Simulation summary

## LaScAgGa (space group F-43m)
r²SCAN results
volume: 23.7 Å³/atom

## C8H3BrO4Zn (space group P21/c)
r2SCAN+rVV10 results
distance to the next valence band: 0.00 eV